| crystal | symmetry | system | functional | remark | result |
|---|---|---|---|---|---|
| gas-phase dissociation P(NEtMe)2(OH) → P(NEtMe)(OH) + NEtMe | - | - | ωB97M-V//ωB97X-D3(BJ) | not checked against measurements | bond dissociation energy at 0 K 3.07 eV |
| lone Pt ad-atom directly on TiC(100), with no layer in between | - | no chemical reaction with the support | RPBE | the same calculation in r2SCAN+rVV10 missed its lab check | energy gain on adsorption of an isolated atom, E(slab) + E(free atom) − E(adatom/slab) 3.93 eV |
| amorphous HfO2 with 6.7 F per nm² | - | F atom (bonded to W; one of 3 alike) of intact adsorbed WF6, coverage 0.84 per nm² | HSE06 ΔSCF on r²SCAN+rVV10 geometries | not checked against measurements; one small patch, and a learned potential made the glass; the surface is metastable, as it has a lower form; a bond of the surface opens | chemical shift ΔEb of the fluorine 1s binding energy relative to fluorine bonded to tungsten in WF₆ vapour -2.62 eV |
| wurtzite aluminium nitride | P6₃mc | ruthenium replacing aluminum, charge -2, spin 3/2, about C3v symmetry, nucleus: N with 4 Al at 1.88 to 1.90 Å, 3.35 Å from the atom with the most spin | r²SCAN on HSE06 geometries | in a test radical the isotropic part was over 25% off the all-electron value | ¹⁴N isotropic hyperfine coupling constant 1.50 MHz; ¹⁴N anisotropic hyperfine constant b (A∥ = a + 2b) 0.28 MHz |
| isolated Mn atom adsorbed on 1L-MoS₂ at +3% biaxial strain | - | - | DFT-PBEsol | the same calculation in r2SCAN+rVV10 missed its lab check on metal adatoms; functionals disagree on its spin | Eb of the adatom relative to the free atom (negative = bound) -1.962 eV |
| Si₂N₂O in the amorphous state | - | reaction Si-N + HCl → Si-Cl + H-N of one molecule with one Si-N bond, cleavage of one 1.73 Å bond selected for a low-lying TS, attacked Si coordinated to 1 O and 3 N, departing N to 3 Si at 93° and 156° relative to the cleaved bond | transition-state theory on r²SCAN+rVV10 | not checked against measurements; a learned potential made the glass; may be several orders of magnitude too high; rough, as the saddle's unstable mode wasn't resolved; the attacked bond doesn't fully break; a higher saddle may lie on the way; no tunnelling or back reaction | base-10 logarithm of the unimolecular rate constant in s⁻¹ for reaction of the pre-reactive complex at 25 °C 1.2; log10 per-bond rate (s⁻¹, equilibrated with 1 bar of gas, 25 °C) -11.8 |
| niobium trialuminide | I4/mmm | vanadium diffusing by the vacancy mechanism, on the Al sublattice, in a pair with one Al vacancy | RPBE on r²SCAN geometries | - | magnetic moment of V at the transition state 0 μB |
| reaction CHCCHCHCHCC* + O* → CCCHCHCHCC* + OH* on the Rh(100) surface | - | - | rev-vdW-DF2 | not checked against measurements | ΔE_rxn (species adsorbed separately) 0.25 eV |
| zinc-blende aluminium arsenide | - | oxygen replacing arsenic paired with silicon replacing aluminum, charge 0, atom: Si with 3 As at 2.44 Å, part of the defect | HSE06 ΔSCF on r²SCAN geometries | such values missed their lab check; one k-point can split like atoms by about 0.3 eV; the frozen core may make Si's shifts 10 to 20% too large | Si 2p core-level shift with respect to Si_Al in the +1 charge state -1.64 eV |
| BH₂OC(CH₃)(CHC(CH₃)(O))* → BHOC(CH₃)(CHC(CH₃)(O))* + H* on Mo(321) | - | - | harmonic transition-state theory on r²SCAN+rVV10//rev-vdW-DF2 | the same calculation in rev-vdW-DF2 missed its lab check on barriers; a lower, chelated state may have been missed | lg(k_fwd/s⁻¹) at 200 °C 11.4; lg(k_fwd/s⁻¹) at 300 °C 11.7; lg(k_fwd/s⁻¹) at 400 °C 12.0 |
| product complex of the gas-phase protolysis Cu(iPr-amd) + H2O2 → Cu(OOH) + HiPr-amd | - | singlet; HiPr-amd: N,N'-diisopropylacetamidine, iPr-amd: N,N'-diisopropylacetamidinate | r²SCAN-D4//ωB97X-D3(BJ) | not checked against measurements | enthalpy at 298 K with respect to the infinitely separated reactants -191.8 kJ/mol |
| amorphous Ga-Zn-O with Ga:Zn = 1:1 | - | Ga atom (bonded to 4 O; 3.50 Å from the defect) at an O vacancy holding one H (charge -1; as H on metal; the missing O was bonded to 2 Ga and 1 Zn; nearest metals Ga at 1.7 Å, Ga at 2.0 Å, Zn at 2.2 Å, Ga at 3.6 Å and Ga at 3.6 Å) | HSE06 on r²SCAN geometries | such values missed their lab check; a learned potential made the glass; metals trap two of the electrons | ⁷¹Ga quadrupolar coupling constant C_Q -16.3 MHz |